Crystal & Symmetry & Case & Method & Calculated band gap [eV] \\
\hline
Rb4WS5 & P21 & start: HSE06 & GW (G₀W₀@HSE06) & 2.5 \\